First-principles data

compound & space group & system & functional & substitution energy [eV] \\
\hline
Co₅B₂P & Fmmm & substitutional ruthenium impurity at the cobalt site (Ru_Co) (4-fold site), substitution level 1/20 & r2SCAN & 0.8 \\